DFT results

When ordered Zr₀.₈Ti₀.₂ (Ibam) is calculated with r2SCAN, the Zr 4d electron count per atom (filled states) is 3.1, the centre of gravity of the occupied Zr 4d states with respect to the Fermi energy is -1.30 eV, the Ti 3d electron count per atom (filled states) is 2.9 and the centre of gravity of the occupied Ti 3d states with respect to the Fermi energy is -1.15 eV. When Heusler SnHgBa₂ is calculated with HSE06, the theoretical E_gap is 0.3 eV. When Fr2RbV3F12 (R-3) is calculated with r2SCAN+U, the density-of-states mass of conduction electrons is 24 m0, the CB effective density of states at 300 K is 3e+21 cm⁻³, the energy offset of the next same-spin conduction band is 0.00 eV, the spin splitting between the conduction band edges is 1.23 eV, the hole DOS mass m_dh is 23 m0 and the 300 K effective density of valence-band states N_V is 2.8e+21 cm⁻³. When Sn₄Ag₄Dy₃ (Immm) is calculated with r2SCAN, the Dy 5d electron count per atom (filled states) is 2.2, the centre of gravity of the occupied Dy 5d states with respect to the Fermi energy is -2.26 eV, the Ag 4d electron count per atom (filled states) is 9.8, the centre of gravity of the occupied Ag 4d states with respect to the Fermi energy is -5.39 eV, the Sn 5s electron count per atom (filled states) is 1.4 and the centre of gravity of the occupied Sn 5s states with respect to the Fermi energy is -7.90 eV. When Al₂InBiS₆ (C2/c) is calculated with r2SCAN, the elastic stiffness C11 is 101 GPa, the elastic stiffness C12 is 47.6 GPa, the elastic stiffness C13 is 48.2 GPa, the elastic stiffness C22 is 96.7 GPa, the elastic stiffness C23 is 54.0 GPa and the elastic stiffness C33 is 113 GPa. We ran r2SCAN on CuRh₃Sr₂As₄ (P4̄m2) and found that its nearest-neighbour bond length d(Rh–As) is 2.46 angstrom, its nearest-neighbour bond length d(Cu–As) is 2.53 angstrom and its nearest-neighbour bond length d(Sr–As) is 3.28 angstrom. When NiCo₇ (Fm3̄m) is calculated with r2SCAN, the net spin moment is 1.7 μB/atom. We ran r2SCAN on Ba3Rh4Si16 (I4/mmm) and found that its density of states at the Fermi energy is 0.43 per eV per atom. When In₃RhMg₄ (P4/mmm) is calculated with r2SCAN, the reflectance at 450 nm is 75 %, the reflectance at 550 nm is 70 %, the reflectance at 633 nm is 79 % and the reflectance at 650 nm is 80 %. We ran r2SCAN on Ir₆Co₅V (Immm) and found that its worst-axis resistivity scaling figure of merit ρ_0 × λ is 20.9 ×10⁻¹⁶ Ω m². We ran r2SCAN+U+rVV10 on NH₆FeP₂O₆ (P6₃mc) and found that its average N Bader charge is -1.15 e, its average H Bader charge is 0.14 e, its average Fe Bader charge is 2.08 e, its average P Bader charge is 3.67 e and its average O Bader charge is -1.52 e. We ran r2SCAN+U on MnCo₃MgO₈ (C2) and found that its elastic stiffness C44 is 35.0 GPa, its elastic stiffness C55 is 27.4 GPa, its elastic stiffness C66 is 128 GPa, its elastic stiffness C15 is -12.3 GPa, its elastic stiffness C25 is 2.2 GPa and its elastic stiffness C35 is -11.2 GPa.